First-principles data

Compound & Space group & System & Functional & Remark & Result \\
\hline
rubidium vanadium sulfide Rb4VS4 & P-43m & - & MACE-MPA-0 (machine-learned potential) & without LO-TO splitting & maximum zone-center phonon frequency (no LO-TO splitting) 350 cm⁻¹ \\
barium strontium titanium oxide BaSrTi2O6 & Amm2 & +1% uniaxial strain along [100] & rigid-ion Morse (force field) & doubtful & atomic volume 12 Å³ per atom \\